Calculated properties

rev-vdW-DF2//r²SCAN+rVV10 gives the ligand transfer F* + Hhfac → hfac* + HF, which hands hfac to a top Si atom (originally bonded to 3 O and 1 F) on a-SiO₂ with 4.1 F/nm² (periodic surface cell, 1.45 nm² in area) (remark: not checked against measurements; one patch of a glass that a learned potential made) an energy of adsorption before the reaction step (negative if bound) of -0.54 eV, an energy of reaction between the separated reactants and the separated products of 0.87 eV, a reaction energy before product desorption, relative to the separated reactants of 0.58 eV and a desorption energy of the volatile product of 0.29 eV.

r²SCAN+rVV10 gives the reaction GaCl3(g) → GaCl2* + Cl* (dissociative adsorption) at the two atoms of the upper terrace's last dimer (bare Si and bare Si) on stepped Si(001)-(2×1) with rebonded SB steps, H-terminated except at the reaction site (slab model with a 4.73 nm² lateral cell) (remark: not checked against measurements) an energy of adsorption before reaction, with negative values for bound states of -1.67 eV and an overall reaction energy, from the separated reactants to the product of -2.75 eV.

RPBE//r²SCAN+rVV10 gives the ligand transfer F* + Sn(acac)2 → acac* + SnF(acac), which hands acac to a top Hf atom (originally bonded to 5 F and 3 O) on fluorinated monoclinic HfO2(-111), with 18.3 F per nm² (1.31 nm² cell) (remark: not checked against measurements; the starting site has a lower form; the surface is metastable, as it has a lower form) an energy of adsorption before the reaction step (negative if bound) of 0.50 eV, an energy of reaction between the separated reactants and the separated products of 0.23 eV, a reaction energy before product desorption, relative to the separated reactants of -0.82 eV and a desorption energy of the volatile product of 1.05 eV.

r²SCAN+rVV10 predicts that the reaction SiF4(g) → SiF3* + F* (dissociative adsorption; SiF3 goes to the C atom and F to the Si atom) at an atom of a step's edge and a top atom bonded to it (bare C and bare Si) on H-covered 4H-SiC(0001) with bilayer steps, apart from the reacting sites (slab model with a 2.62 nm² lateral cell) (remark: not checked against measurements) has an energy of adsorption before reaction, with negative values for bound states of -0.37 eV and an overall reaction energy, from the separated reactants to the product of -2.65 eV.

RPBE//r²SCAN+rVV10 predicts that the etch step (*Si)2(*SiH)GeH + HCl(g) → (*Si)2GeHCl + *SiH2 (HCl breaking the Ge-Si dimer bond) on Si0.5Ge0.5(100)-(2×1), with one H on each dimer atom (at a site where one Ge atom starts bonded to H at 1.54, Si at 2.40, Si at 2.41, Si at 2.44 Å, 1.22 nm² cell) (remark: not checked against measurements; one random arrangement of the alloy) has an energy of adsorption before the reaction step (negative if bound) of 0.08 eV and a reaction energy ΔEr from the isolated reactants to the product of -0.17 eV.

HSE06-D3(BJ)//r²SCAN+rVV10 predicts that the etch step (*N)3SiF + H2O(g) → (*N)2SiF(OH) + *NH (H2O breaking the Si-N back bond) on amorphous Si3N4 with 4.3 NH2 and 4.3 NH per nm² (Si site, starting bonds (Å): F 1.59, N 1.73, N 1.76, N 1.78, cell 1.16 nm²) (remark: not checked against measurements; one patch of a glass that a learned potential made; one site of one small amorphous model; the surface is metastable, as it has a lower form) has an energy of adsorption before the reaction step (negative if bound) of -0.63 eV.